With HSE, we obtain for monoclinic Zn4Be2As3N9 in P21 a calculated lowest direct bandgap of 3.92 eV, a calculated electronic band gap E_g with SOC included of 3.85 eV, a ρ_calc of 5.57 g/cm³ and a signed distance to the hull of all other phases (positive above) of 118 meV/atom.
With HSE, we obtain for monoclinic Pb2ZrTiO8 in P2/c a calculated lowest direct bandgap of 3.37 eV.